Simulation summary

Crystal; Symmetry; Method; Remark; Energy of mixing ΔE_mix (reference states: WO3 and WS3, both in space group P6/mmm) [meV per atom]
WSO2; Cmmm; PBEsol; doubtful: the cell and its end members may not have kept one structure; 257.1
W3S8O; Cmmm; PET-MAD-S 1.6 (machine-learned potential); doubtful: the cell and its end members may not have kept one structure; 164.6